compound, symmetry, case, method, remark, result, lab value
TiNiAl₄, "P2/c, #13", -, HSE06, doubtful: it includes the strain energy of another functional's geometry, energy relative to the ordered F222 structure -66.52 meV per atom, -
Cu₆Si, "P4/mmm, #123", -, PET-OMat-S (machine-learned potential), -, Hill-averaged shear modulus G_H 29.49 GPa; E_VRH 82.23 GPa; C11 208.9 GPa; C12 47.13 GPa; C13 128.8 GPa; C33 151.2 GPa, -
Ge₃Bi₂Te₆, "R3m, #160", -0.75% strain applied along the [112̄0] axis, HSE12, -, electronic density of states near the Fermi level (within about 0.4 eV) 0.166 states/eV per atom, -
Cs₃CuGe₄, "Pmmn, #59", -, LDA, doubtful, directionally averaged hole effective mass (harmonic mean) 0.467 m_e, -
Ti₄NiAg, "P4/mmm, #123", (110) in-plane biaxial strain of +1%, r2SCAN, -, lattice parameter along the a axis 2.968 Å; cell parameter along the c axis 10.84 Å; mass per unit volume 6.229 g cm⁻³; mean nearest-neighbour distance 2.703 Å; minimum first-shell distance around Ti 2.587 Å; longest Ti–X distance (X = first-shell neighbor) 3.090 Å, -
BaAgIn₆, "P4/mmm, #123", -, WC, -, formation enthalpy -0.28 eV/atom, -
Mn2Ir4GaAl, P4/mmm, -, LDA, without LO-TO splitting, highest Γ-point phonon frequency 356 1/cm, -
SnSi₂, "I4/mmm, #139", -, LDA, -, electronic density of states near the Fermi level (within about 0.2 eV) 0.465 states/eV per atom; mean magnitude of the group velocity on the Fermi surface 12.31 10⁵ m/s, -
ordered In₀.₆Ga₀.₄P₀.₄As₀.₆, "Cm, #8", -, LDA, doubtful: it includes the strain energy of another functional's geometry, formation enthalpy -0.25 eV/atom, -
Rb2Sc2Bi2Te, I4/mmm, -, r2SCAN, -, mass per unit volume 4.941 g cm⁻³; mean nearest-neighbour distance 3.094 Å; lattice parameter along the a axis 5.376 Å; cell parameter along the c axis 18.76 Å; mean distance between the tellurium site and the 4 closest atoms 2.688 Å, -
IrRh₃Ni₁₂, "Imm2, #44", -, PBEsol, -, formation enthalpy 0.36 eV/atom, -
C₁₂H₈N₂S₄, "P1̄, #2", -, rVV10, -, formation enthalpy 0.00 eV/atom, -
Pd₃FePt₄, "P4/mmm, #123", -, HSE06, -, electronic density of states near the Fermi level (within about 0.2 eV) 0.637 states/eV per atom; spin polarization near the Fermi level 11.42 %; largest local magnetic moment (spin contribution) 3.561 μ_B, -
W₃Pb, "Pm3̄n, #223", (111) in-plane biaxial strain of +1%, LDA, -, atomic volume 16.8 Å^3/atom, -
PtAg₃, "Pm3̄m, #221", -, PBEsol, -, formation enthalpy 0.01 eV/atom, -
Nb₄ZnC₂As, "P6̄m2, #187", -, PBEsol, -, electronic density of states near the Fermi level (within about 0.2 eV) 0.354 states/eV per atom, -
ordered Hf₀.₅Ti₀.₅Au, "C2/m, #12", +2.4% strain applied along the [100] axis, PBEsol, -, electronic density of states near the Fermi level (within about 0.2 eV) 0.761 states/eV per atom; spin polarization near the Fermi level 21.35 %; largest local magnetic moment (spin contribution) 0.905 μ_B; strain-induced change in total energy 2.026 meV per atom; axial stress under uniaxial loading (tensile positive) 1.629 GPa, -
InGa₆As₆Sb, "R3m, #160", at 8 GPa, r2SCAN, -, volumetric strain -9.311 %, -
COSe, R3m, +4.5% biaxial strain in the (10-10) plane, rVV10, doubtful, directionally averaged hole effective mass (harmonic mean) 2.097 m_e, -
α-B₂O₃, -, -, PBEsol, -, calculated E_gap 6.33 eV, "band gap = 9.0 eV (α, hexagonal)"
Ti₃Ru₄Ni₂Al₃, "P3̄m1, #164", P3̄m1 atomic arrangement with 67% mixed pairs, LAK, doubtful: it includes the strain energy of another functional's geometry, formation enthalpy -0.81 eV/atom, -
KTaO₃, "Pm3̄m, #221", optimized from Pm-3m input geometry, optB88-vdW, -, ν_H 0.229; polycrystalline longitudinal sound velocity 7.269 km s⁻¹; transverse wave speed c_T in a polycrystalline solid 4.311 km s⁻¹; Debye characteristic temperature from elastic data 605.4 K, "Poisson's ratio = 0.27, Debye temperature = 594 K (cubic perovskite, from elastic constants, low-temperature limit)"
Zr3PbO, Cmcm, -, OFR2, -, electronic density of states near the Fermi level (within about 0.2 eV) 0.729 states/eV per atom, -
C₅H₉F₄Hg₂NO₂, "P1, #1", -, rVV10, -, electron band mass 1.32 m_e, -
AsOF, "P2₁, #4", -, rVV10, -, formation enthalpy -1.71 eV/atom, -
CH6BF4N3, R3m, -, rVV10, without LO-TO splitting, highest Γ-point phonon frequency 3510 1/cm, -
AgSn₅Sb₄, "I4/mmm, #139", -, PBEsol, -, atomic volume 27.2 Å^3/atom, -
Ni3GeTe2, P63/mmc, -, r²SCAN+D3(BJ), -, electronic density of states near the Fermi level (within about 0.4 eV) 0.538 states/eV per atom, -
Ga₂AlP₃, "Cm, #8", at 4 GPa, WC, -, directionally averaged hole effective mass (harmonic mean) 0.325 m_e, -
BaNbAs₂, "R3̄m, #166", -, PBEsol+DMFT, -, largest lasting magnetic moment of any d shell in the paramagnetic regime 0.284 μ_B; highest instantaneous on-site magnetic moment of the d electrons 1.756 μ_B; quasiparticle mass enhancement 1.186, -
Ag4SeO5, I4/m, on the lattice of Ag4TeO5, HSE06, -, calculated direct band gap 0.641 eV, -
MoSiC2, R3m, -, r2SCAN, -, electronic density of states near the Fermi level (within about 0.4 eV) 0.408 states/eV per atom, -